Computed values

crystal & space group & case & functional & remark & result & lab value \\
\hline
YScCS & P63mc & - & DFT-PBEsol & - & DOS within ~0.2 eV of E_F 0.064 states/eV per atom; modulus of rigidity (Hill average) 83.07 GPa; Hill-averaged Young's modulus 203.1 GPa; single-crystal elastic constant C11 224.7 GPa; single-crystal elastic constant C12 72.50 GPa; single-crystal elastic constant C13 61.59 GPa & - \\
In2Au2Ca & P-1 & Tl-for-In substitution (5-fold site), 1 in every 12 substituted & r2SCAN+SOC & - & DOS within ~0.4 eV of E_F 0.297 states/eV per atom & - \\
Zr4BTe4 & C2/m & (010) surface, 3.7 Å film & PET-OMAD-S (machine-learned potential) & - & surface energy σ 1.08 J m-2 & - \\
stannic sulfide & R-3m & ultrathin sheet, 1-layer slab & rVV10 & - & E_vac − E_VBM 6.92 eV & SnS2 (P-3m1): ionisation energy = 6.44 eV (single crystal, 300 K, slight surface contamination, possible band bending, XPS) \\
ordered Ga0.4Al0.6N & C2/m & neutral Al vacancy defect (site 2 of 2), supercell size: 40 atoms, reference: pure elements & GAM & doubtful: it includes the strain energy of another functional's geometry & defect formation energy 5.29 eV & - \\
Sr2CaAu & Pnma & (110) surface, 9.4 Å film & DFT-PBEsol & - & DOS within ~0.2 eV of E_F 0.923 states/eV per atom & - \\
Zr2ScMg & - & (110)-cut slab, around 9 Å in thickness & DFT-r2SCAN & - & DOS within ~0.2 eV of E_F 1.381 states/eV per atom & - \\
V2GeO6(100) surface & C2/m & slab thickness = 13.8 Å & DFT-HSE06 & - & maximum site-projected spin moment 0.854 μB & - \\
ordered Sn0.4Si0.2Ge0.4 & C2/m & - & PET-OMAD-S (machine-learned potential) & - & modulus of rigidity (Hill average) 18.05 GPa; Hill-averaged Young's modulus 49.52 GPa; Hill-averaged Poisson ratio 0.371; speed of sound (longitudinal, polycrystalline) 3.742 km/s; S-wave velocity of the polycrystalline material 1.692 km/s; Θ_D (elastic) 203.9 K & - \\
Rh6MgSi4 & P-6m2 & neutral Rh vacancy defect (5-fold site), supercell of 33 atoms & DFT-HSE06 & - & DOS within ~0.4 eV of E_F 0.267 states/eV per atom & - \\
Ni2TiSi6 & P-3m1 & - & DFT-r2SCAN & - & DOS within ~0.2 eV of E_F 0.359 states/eV per atom & - \\
Y3La5Sb8 & R-3m & neutral Y antisite on the La site (site 1 of 3), supercell size: 32 atoms, reference: pure elements & DFT-HSE06 & doubtful: it includes the strain energy of another functional's geometry & defect formation energy 0.22 eV & - \\
VCdI4 & - & neutral V vacancy in a sheet, 36-atom cell & HSEsol & - & E_vac − E_VBM 6.37 eV & - \\
Ga5Ba & - & (10-10)-cut slab, thickness of about 8 Å, with substitution of the outermost Ga by Al & rMS-RPBEl & - & WF 3.98 eV & - \\
In2PdCa & - & (001)-cut slab, thickness of about 8 Å, with substitution of the outermost In by Sn & vdW-DF-cx & - & DOS within ~0.2 eV of E_F 0.750 states/eV per atom & - \\
AlCu2Pd(110) surface & F-43m & slab thickness = 8.3 Å & DFT-r2SCAN & - & average nearest-neighbor distance 2.521 Å; slab thickness d between the centres of the outermost atoms 6.286 Å; separation of the closest pair of atoms 2.499 Å & - \\
SnGeSi5C & I-4 & - & DFT-HSE06 & - & volume per atom 18.5 Å³/atom & - \\
Zn5MgS3Se3 & Cm & neutral Se vacancy defect (site 1 of 3), supercell of 36 atoms & DFT-HSE06 & - & theoretical maximum gap around the Fermi energy 2.620 eV; theoretical energy separation between the highest filled and lowest empty states 2.620 eV & - \\
Bi4MgO8 & P-1 & N-for-O substitution (next to 3 Bi), 1 in every 16 substituted & DFT-PBEsol & - & substitutional energy 4.11 eV & - \\
Sc6Se2Te3S & C2 & - & DFT-HSE06 & - & theoretical electronic band gap 0.23 eV & - \\
Ag2Pd9Nb & P4/mmm & neutral Ag antisite on the Pd site (site 2 of 4), supercell of 24 atoms & DFT-PBEsol & - & DOS within ~0.4 eV of E_F 0.769 states/eV per atom & - \\
Cd4BeSSe4(11-20) surface & R3m & slab thickness = 6.2 Å & r2SCAN+D3(BJ) & - & theoretical electronic band gap 2.07 eV & - \\
Al8Ni & I4/mmm & - & DFT-PBEsol & - & DOS within ~0.4 eV of E_F 0.430 states/eV per atom & - \\
AlIn2P3 & Cm & - & DFT-HSE06 & - & formation energy from the elements -0.44 eV per atom & - \\
TaWGe & P-62m & - & DFT-r2SCAN & - & DOS within ~0.4 eV of E_F 0.369 states/eV per atom & - \\
ordered AlP0.6As0.2Sb0.2(11-20) surface & R3m & slab thickness = 4.0 Å & DFT-HSE06 & - & E_vac − E_VBM 6.13 eV & - \\
Fr2TlAlF6 & Fm-3m & (110) surface, 12.9 Å film & DFT-r2SCAN & - & E_vac − E_VBM 7.04 eV & - \\
MoLa2MgO6 & R-3 & neutral La vacancy defect, supercell size: 30 atoms, reference: pure elements & DFT-r2SCAN & - & defect formation energy 5.14 eV & - \\
wurtzite-stannite Cu2ZnGeS4 & Pmn21 & Cl substituting for S (site 1 of 3), 1 in 16 & DFT-r2SCAN & - & total spin moment m_s of the cell 1 μB; maximum site-projected spin moment 0.195 μB & - \\
Ba4Mg4Al3Ga & I4mm & - & WC & - & theoretical electronic band gap 0.00 eV & - \\
Sn3Y10As3 & P-62m & neutral H interstitial, supercell size: 32 atoms, reference: pure elements & OFR2 & doubtful: it includes the strain energy of another functional's geometry & defect formation energy -0.67 eV & - \\
W2S3Te & C2/m & sheet, 4 layers & BEEF-vdW & - & theoretical electronic band gap 0.81 eV & - \\